formula & symmetry & system & method & remark & result \\
\hline
ordered In$_{0.5}$Al$_{0.5}$P & P-4m2 & Ni$_{\mathrm{Al}}$, under the most favourable growth conditions for the dopant, Δμ_Ni = -0.66 eV and Δμ_Al = -1.19 eV relative to the elemental phases & r2SCAN with HSE06 band edges & not converged with the cell's size; the defect may not keep this charge in a larger cell; not checked against measurements & E$_{form}$ at the VBM (q = +2) 1.84 eV \\
O vacancy capturing one H in amorphous In-Y-O (In:Y = 5:1) & - & site-averaged, E$_{F}$ at the CBM, relative to ½O$_{2}$ and ½H$_{2}$ & HSE & a learned potential made the glass; not checked against measurements; some of its traps are shallow in r2SCAN, and may ionise in a larger cell & E$_{f}$ (q = -1) 4.69 eV \\